Calculated properties

## aqueous cleavage of the Si-H bond of Si-H at a corner of a ten-atom cage cut from silicon and capped with H, as on a (111) face (a cluster model of silicon) by water (helped by H3PO4), 3 additional explicit water molecules, 1 M etchant, associative mechanism
ωB97M-V/C-PCM//B3LYP-D4 results
remark: this method missed its lab check; in ωB97M-V/SMD it lies below a neighboring minimum, so is no barrier from that side
ΔG‡(TS1) vs. separated reactants (Si–O formation + H transfer, 25 °C): 154.2 kJ mol⁻¹

## single absorbed water molecule (intact H₂O or 2 OH) in bulk amorphous Ga-Zn oxide, Ga:Zn = 1:2, at a site beside a void where it rests at charge 0 as two hydroxyls, with O bonded to Ga at 1.86 Å, Ga at 1.88 Å, and O bonded to Zn at 2.01 Å, Zn at 2.06 Å, Zn at 2.07 Å, Fermi level at the conduction band minimum, against water vapour
HISS results
remark: a learned potential made the glass; not checked against measurements, and a related check on crystals missed; without dispersion; one site in one model; includes a lasting rearrangement of the glass
E_form, charge state 0: -1.43 eV

## gaseous ClO2, name: chlorine dioxide
binary-encounter-Bethe (BEB) theory on Hartree-Fock orbitals with an ωB97M-V threshold results
remark: this method missed its lab check; its ionization threshold is unsure
maximum total electron-impact ionization cross section: 5.11 Å²

## O vacancy with added 2 H near the interface of SiO2 on Si(001) (model 2), within non-crystalline SiO2, 0.2 Å from interface no. 1
HSE06 results
remark: one site in one model; this method missed its lab check
isotropic HFCC (29Si) of the atom with the largest spin population, charge state +1: -223.1 MHz

## 2H-WSe2, N–N complex (N_Se–N_Se), 2H polytype, at the measured lattice, charge 0, Cs symmetry, local vibrational mode: the highest of 8, shared by the defect's N and N
r2SCAN results
Δω_harm (¹⁴N → ¹⁵N at both defect N sites): -20.0 1/cm

## AlAs (F-43m) with a substitutional tellurium concentration of 1.4×10²¹ cm⁻³ (6.25% of the arsenic sublattice), periodic dopants in the neutral charge state, lattice vectors of the r2SCAN-relaxed undoped host, spin-orbit effects omitted
TASK on r2SCAN geometries results
remark: the same calculation in HSE06 missed its lab check
calculated carrier-induced bandgap shift at matched electron density (undoped host, uniform neutralising background): -0.101 eV
optical mass of the pristine host at the same free-electron density with compensating jellium: 0.408 m_0
unscreened Drude plasma energy with the dopants replaced by jellium at the same free-electron density: 2.15 eV

## a-InGaZnO4, reaction In-O + H2S → In-SH + H-O of one molecule with one In-O bond, averaged over 3 representative bonds
rev-vdW-DF2 on r2SCAN+rVV10 geometries results
remark: the same calculation in r2SCAN+rVV10 missed its lab check on reaction energies; a learned potential made the glass; the search is unsure in glasses with a metal; many such bonds gave no path; at some sites the attacked bond doesn't fully break
Δ_rE relative to the infinitely separated molecule and glass, negative if exoergic: 2.37 eV

## Ge(100)-(2×1) with 0.5 ML SH and 0.5 ML H (one of each on every dimer, SH all on one side of the row), band of the Ge-S stretch of SH bonded to Ge (2 modes per cell) at the reacting site before the step S-H* + HfCl4 → S-HfCl3* + HCl, cell area 1.3 nm²
r2SCAN+rVV10 results
remark: not checked against measurements
IR intensity per cell from the dynamic dipole normal to the surface: 11 km/mol

## reaction RuOF4(g) + Si2Cl6(g) → RuO(SiCl3)F3(g) + SiCl3F(g)
ωB97X-D3(BJ) results
distance between the newly bonded Si and F atoms in the second product: 1.58 Å
Mayer bond order (MBO) of the newly formed Si–F bond in the second product: 1.18
Hirshfeld charge on Si in the second product: 0.42 e

## vacancy on the Si site with added H near the Si4O5N2/Si(001) interface, 1.0 angstroms inside the silicon from interface 1
HSE06 results
remark: one site in one model; the passivant doesn't stay bonded at the defect; the defect moves or rebonds away from this site; not checked against measurements
energy gained on binding H from an interstitial site 5.5 Å deep in the Si (positive if bound), with E_F at the Si valence-band maximum: 1.99 eV
E_b (relative to H_i at 5.5 Å depth in Si, E_F = E_V + E_g/2 of Si, positive if bound): 2.39 eV

## bare (100) face of TiN, C atom (in C10H24N3W; bonded to N and 3 C; one of 2 alike) of the adsorbed product of the step W(NtBu)2(NMe2)2 → W(NtBu)2(NMe2)* + NMe2*, adsorbed at an areal density of 0.86/nm²
r2SCAN ΔSCF on r2SCAN+rVV10 geometries results
remark: its lab check passed, but had no case like this; the product may have lower forms; the hole is probably overscreened in this small cell; a charge-transfer final state, so the main line may lie higher
BE(C 1s) relative to the Fermi edge with single-line experimental calibration: 286.78 eV

## aqueous [WO(C2H3O2)(OH)2(H2O)2], octahedral, doublet, ligand bound by 1 carboxyl O; ligand, in any protonation state: acetate
B3LYP-D4/C-PCM with 12 explicit outer waters results
average W–O(carboxyl) bond length: 2.101 Å
mean W=O distance: 1.725 Å
average W–O distance to the hydroxo ligands: 1.968 Å
average W–O distance to the coordinated water molecules: 2.207 Å
number of solute–outer water hydrogen bonds with the solute as donor: 4
number of hydrogen bonds accepted from outer-sphere water molecules: 5

## MgO (space group Fm-3m), N on O's site next to Na on Mg's site, charge 0, spin 1, about C2v symmetry, nucleus: Na with 5 O at 2.15 to 2.22 Å and 1 N at 2.24 Å, part of the defect, 2.24 Å from the atom with the most spin
HSE06 results
remark: the isotropic part lacks core polarization
²³Na isotropic hyperfine coupling constant: 1.89 MHz
b(²³Na) [A∥ = a + 2b]: 4.68 MHz

## V_OH defect (one H inside an O vacancy) in a-Al-Sn-Zn-O with Al:Sn:Zn = 1:2:4, Sn–H configuration (1.78 Å), 2.61 Å between H and the closest O, charge state q = +1
r2SCAN results
remark: a learned potential made the glass; this method's wavenumbers just missed their lab check
highest H vibrational frequency in the harmonic approximation: 1651 1/cm
Bader charge of the hydrogen atom: -0.44 e

## homogeneous gas reaction in which TaH(CH3)3Cl and BH3 swap ligands to yield TaH2(CH3)3 and BH2Cl
PW6B95-D3(BJ)//ωB97X-D3(BJ) results
remark: not checked against measurements
Δ_rH(298 K): 78.7 kJ mol⁻¹

## wurtzite GaN (space group P63mc), Si on N's site
G0W0@r2SCAN + r2SCAN relaxation energies results
remark: an unsure finite-size correction; the host's gap may be too narrow; not converged with the cell's size; not checked against measurements
transition level (5+/3+) above E_v: 0.64 eV

## Ga atom dissolved interstitially in amorphous La2Si2O7, energetically preferred site of each cell, arithmetic mean over cells
HSE06 on r2SCAN geometries results
remark: not checked against measurements; a learned potential made the glass
transition level (3+/+) above E_v: 3.67 eV
donor level (+/0) above E_v: 4.67 eV

## WC (space group P-6m2), WC-type structure, under a constant hydrostatic tension of 2 GPa, in tension along [0001], other stresses relaxed, stress and strain counted from the hydrostatic state
r2SCAN results
remark: past the first instability in r2SCAN
volume strain ε_V in tension at ε = 12.5%: 8.6 %
volume strain ε_V in tension at ε = 15%: 10.3 %
volume strain ε_V in tension at ε = 17.5%: 12.1 %
volume strain ε_V in tension at ε = 20%: 13.8 %
volume strain ε_V in tension at ε = 22.5%: 15.3 %
volume strain ε_V in tension at ε = 25%: 16.6 %

## Pd2Al3 (space group No. 164), freestanding 0.63 nm (11-20) film, 3-layer slab
RPBE on rescaled r2SCAN geometries results
density of states at the Fermi level: 0.452 states/(eV atom)

## low-cristobalite SiO2(101) (single-silanol coverage: 4.9 nm⁻²), band of the symmetric C-H stretch of CH3 bonded to Si (3 modes per cell) at the reacting site before the step O-SiMe3* + AlMe2(OiPr) → O-AlMe(OiPr)* + SiMe4 (earlier: SiMe3(NMe2) binds at O-H and loses NMe2 as HNMe2), cell area 1.6 nm²
rev-vdW-DF2 results
average length of the stretching bonds: 1.103 Å

## Co atom dissolved interstitially in amorphous AlN, charge state q = +3, lowest-energy site per supercell, averaged over supercells
r2SCAN results
remark: this method missed its lab check; a learned potential made the glass; an electronic state is unsure; charge or spin leaves the guest in some cells
d_min(Co–X), X = any neighbouring atom: 1.85 Å

## dissociation step Al(N(CH3)2)F2_ads → Al(N(CH3)2)F_ads + F_ads at the Al-terminated (10-11) facet of Ni2Al3
harmonic transition-state theory on r2SCAN+rVV10//rev-vdW-DF2 results
remark: the same calculation in rev-vdW-DF2 missed its lab check on barriers
lg(k_fwd/s⁻¹) at 200 °C: 6.2
lg(k_fwd/s⁻¹) at 300 °C: 7.4
lg(k_fwd/s⁻¹) at 400 °C: 8.3
log10 of the reverse rate constant in s⁻¹ at 300 °C, per site at unit coverages: 9.8
log10 of the probability of reaction per surface impingement from the gas at 300 °C: 0.0

## amorphous In-Ga-Zn oxide (In:Ga:Zn = 2:1:1), 11 O atoms (those within 4 Å of the defect) at interstitial H (charge -1; as H on metal; nearest metals Ga at 1.6 Å, In at 2.6 Å, Ga at 2.7 Å, Zn at 2.7 Å and Ga at 2.8 Å)
r2SCAN results
remark: not checked against measurements; a learned potential made the glass; usually not the lowest form at this charge; without the cell's charged background, about 0.2 eV higher per unit of positive charge
mean O 1s binding energy shift in the initial-state approximation, relative to the same atoms without the defect: -0.17 eV

## AlN(10-10) terminated by one NH2 per top Al and one H per top N, after NH2→Br substitution of 6.5 per nm², 0.93 nm² surface cell
rev-vdW-DF2//r2SCAN+rVV10 results
ΔE_vac vs. the unmodified surface (referenced to the potential deep in the slab): 2.21 eV

## otherwise H-covered 4H-SiC(11-20), reaction SiCl3CH3(g) → SiCl2CH3* + Cl* (dissociative adsorption; SiCl2CH3 goes to the C atom and Cl to the Si atom) at two bonded surface atoms (bare Si and bare C), 1.07 nm² cell
rev-vdW-DF2//r2SCAN+rVV10 results
remark: r2SCAN+rVV10 missed its lab check on barriers
activation energy from the adsorbed state: 0.46 eV
energy of the transition state with respect to the infinitely separated reactants: -0.20 eV
backward energy barrier: 1.20 eV
overall energy barrier (largest rise from any state to a subsequent one): 0.46 eV

## GaAs(110) surface without adsorbates, recoil ejection of As from the surface, 1.35 nm² cell at 0 K, topmost As with 3 As-Ga bonds to the surface, kick at 50° from the outward normal and a random open azimuth
r2SCAN+rVV10 on r2SCAN geometries results
remark: not checked against measurements
single-point removal energy of neutral As with no geometry optimization: 5.92 eV

## gas-phase dissociative ionization e⁻ + SnMe3(NiPr2) → SnMe3 + NiPr2⁺ (rearranged) + 2 e⁻
r2SCAN-D4//ωB97X-D3(BJ) results
remark: not checked against measurements
thermochemical threshold at 0 K: 7.08 eV

## reaction [Au(C2H3O2)(H2O)] + C2H3O2⁻ ⇌ [Au(C2H3O2)2]⁻ + H2O in aqueous solution, ligand, in any protonation state: acetate
r2SCAN-D4/SMD//B3LYP-D4 with 12 explicit outer waters results
remark: the same calculation in ωB97M-V/SMD missed its lab check; the method's mean absolute error on like measurements is 2.9 log units
log K for binding at 25 °C: 0.9

## bilayer of GaSe-type GaInS2 (S-In-Ga-S from the bottom) on GaSe-type GaInS2 (S-Ga-In-S from the bottom) in AbbA CbbC stacking, stacking sequence read from the bottom up, capital letters denote anions
HSE06 on r2SCAN+rVV10 geometries results
remark: not checked against measurements
VBM relative to the vacuum level above (at 0.21 of the way from Γ to K): -6.407 eV
VBM weight on layer 1 from the bottom: 50 %
VBM weight on layer 2 from the bottom: 50 %
conduction band minimum at Γ relative to the top vacuum level: -3.928 eV
wavefunction weight on layer 1 from the bottom at the conduction band edge E_c: 50 %
wavefunction weight on layer 2 from the bottom at the conduction band edge E_c: 50 %

## amorphous In-Ga-Zn oxide (In:Ga:Zn = 1:1:2), In atom (neighbours O at 2.07, 2.15, 2.18, 2.22, 2.23 and 2.33 Å; nearest metal Zn at 2.99 Å; 4.77 Å from the defect) at an O vacancy holding one H (charge 0; as H on metal; the missing O was bonded to 2 In and 2 Zn; nearest metals In at 2.0 Å, Zn at 2.1 Å, In at 2.2 Å, Zn at 2.2 Å and Zn at 3.5 Å)
r2SCAN results
remark: a learned potential made the glass; this form is never the stable one in HSE06
l = 0 component of the spin population in the atom's PAW augmentation sphere: 0.002 electrons
p spin population ρ_p inside the atom's PAW sphere: 0.000 electrons
local d spin magnetization in the PAW sphere: 0.000 electrons

## alpha-quartz GeO2 (space group P3121), Ag on Ge's site, with the pure elements as reservoirs
r2SCAN with HSE06 band edges results
remark: not checked against measurements
defect formation energy at mid-gap: 8.38 eV
equilibrium charge state for a mid-gap Fermi level: -1 e

## N substituting for O near the interface of Al2O3 on GaN(0001), 1.8 Å into amorphous Al2O3 from interface 2 (N face, (000-1), of GaN), site bonded to 3 Al
HSE06 results
remark: one site in one model; includes a wider rearrangement of the stack; this method missed its lab check; includes rebonding
ΔQ (+2/0): 9.8 amu^½ Å